Calculated properties

HfN (Fm-3m), free-standing 1.17 nm thick (111) film, 9 atomic layers, both faces Hf-terminated, 300 K, current along [1-21] by PBEsol on rescaled r2SCAN geometries (remark: not checked against measurements; functionals differ widely on its moments; another spin state competes) → ballistic electrical conductance per unit width with a rigid -0.2 eV shift of the Fermi level 11.6 G₀/nm, ballistic electrical conductance per unit width with a rigid -0.1 eV shift of the Fermi level 13.1 G₀/nm, ballistic electrical conductance per unit width with a rigid +0.1 eV shift of the Fermi level 12.7 G₀/nm, ballistic electrical conductance per unit width with a rigid +0.2 eV shift of the Fermi level 11.4 G₀/nm
zirconium carbide (Fm-3m, #225), Pt$_{\mathrm{C}}$ center by optB86b-vdW on r2SCAN geometries (remark: not checked against measurements) → heat of solution of platinum (references: bulk Pt, diamond-phase carbon) 3.40 eV
GaAs (F-43m), Si on As's site at the As core of the perfect 60° dislocation, Burgers vector 1/2⟨110⟩, line along ⟨110⟩, glide plane (111), core structure: glide set, with a 5/7 ring and a single period, one defect per 16.0 Å of line by r²SCAN (remark: not checked against measurements; includes the potential of a charged line, which depends on the cell) → ε(+1/-1) − E$_{VBM}$,bulk at the core 0.69 eV
isolated P adatom on the bare GaN(10-10) surface by transition-state theory on HSE06//r2SCAN+rVV10 with r2SCAN+rVV10's prefactor (remark: the same calculation in r2SCAN+rVV10 missed its lab check on barriers; the program warned about an electronic state; may depend on the cell and k-mesh) → jump rate per path along the easiest diffusion direction at 25 °C 4.5e-18 s⁻¹, jump rate per path along the easiest diffusion direction at 100 °C 5e-12 s⁻¹, jump rate per path along the easiest diffusion direction at 250 °C 3.9e-05 s⁻¹, jump rate per path along the easiest diffusion direction at 400 °C 0.26 s⁻¹
bixbyite In2O3 (Ia-3), Ga on In's site next to Mo on In's site, charge +1, spin 1, on the In site with 6 O at a mean 2.18 Å and the In site with 6 O at a mean 2.19 Å, about C1 symmetry, nucleus: Ga with 6 O at 2.00 to 2.24 Å, part of the defect, 3.35 Å from the atom with the most spin by PBEsol on HSE06 geometries (remark: not a gapped ground state in this method; the isotropic part lacks core polarization) → ⁶⁹Ga isotropic hyperfine coupling 122 MHz, anisotropic part (A∥ − a$_{iso}$)/2 of the ⁶⁹Ga hyperfine interaction 1.31 MHz
amorphous indium gallium zinc oxide with an atomic ratio of In:Ga:Zn = 3:1:1, Zn atom (bonded to 3 O and 1 H; to 4 O without the defect; 1.82 Å from the defect) at an O vacancy holding one H (charge +1; as H on metal; the missing O was bonded to 2 In and 2 Zn; nearest metals Zn at 1.9 Å, Zn at 1.9 Å, In at 2.1 Å, In at 2.5 Å and Zn at 3.7 Å) by HSE06 on r2SCAN geometries (remark: such values missed their lab check; a learned potential made the glass) → ⁶⁷Zn NMR quadrupolar coupling parameter C_Q 29.0 MHz
cleavage of SiHCl$_3$* into SiCl$_3$* + H* on a NiSi$_2$(111) slab terminated by Si and pre-covered by 1.7 PF$_3$ per nm², 1.15 nm² cell by rev-vdW-DF2 (remark: this method missed its lab check on clean surfaces' barriers) → reaction barrier measured from the adsorbed reactant 0.40 eV, transition-state energy relative to the gas-phase reactant -0.04 eV, change in transition-state energy from the clean surface, with both energies relative to the gas -0.16 eV
the aqueous cleavage of the Si-N bond of SiF3-N(SiH3)2 (a cluster model of silicon nitride) by OH⁻, 1 further explicit water, etchant at 1 mol/L, associative path by LC-ωPBE-D3(BJ)/SMD//B3LYP-D4 (remark: this method missed its lab check; the change with temperature is unreliable; with so few waters the barrier may be far off; ωB97M-V's Si-N barriers are far below those from measured etch rates) → common logarithm of the transition-state theory (TST) rate per bond per second in 1 molar etchant at 80 °C -0.9
rutile tin dioxide, Si$_{\mathrm{Sn}}$ center, net spin 1 μB at charge +1 and 0 μB at charge 0 by DD-r2SCAN → generalized coordinate change ΔQ, charge states +1/0 3.63 amu^½ Å, largest shift in atomic position between the relaxed +1 and 0 charge states 0.28 Å
distorted cubic TaN(100) without adsorbates, N atom (bonded to 2 C and Hf) of intact adsorbed Hf(NMe2)4, coverage 0.65 per nm² by r2SCAN ΔSCF on r2SCAN+rVV10 geometries (remark: its lab check passed, but had no case like this; the thin slab distorts; the surface is metastable, as it has a lower form; the slab is probably too thin, so it may be 0.4 eV off; the hole is probably overscreened in this small cell; a charge-transfer final state, so the main line may lie higher) → N 1s core-level binding energy (CLBE, Fermi-level reference, aligned to one measured peak) 399.19 eV, nitrogen 1s core-electron binding energy shift (ΔCEBE) from the same level in the substrate 0.77 eV, screening component of the substrate-referenced nitrogen 1s binding-energy shift 1.70 eV
zinc-blende ZnS (F-43m), Gd on Zn's site by DD-RSH-CAM → nearest-neighbor Gd-S distance (charge state +1) 2.57 Å, off-center displacement of Gd (charge state +1) 0.14 Å, nearest-neighbor Gd-S distance (charge state 0) 2.57 Å, off-center displacement of Gd (charge state 0) 0.44 Å, nearest-neighbor Gd-S distance (charge state -1) 2.58 Å, off-center displacement of Gd (charge state -1) 0.22 Å
N on O's site near the interface of amorphous HfO2 on amorphous In3GaZn2O8, 0.5 Å into the amorphous HfO2 from interface 1, at a site bonded to 2 Hf + 1 In + 1 Zn by r²SCAN (remark: one site in one model; a metastable level in HSE06; not converged with the cell's size; the same calculation in HSE06 missed its lab check) → (+2/-1) charge transition level above the VBM of amorphous In$_3$GaZn$_2$O$_8$ 0.43 eV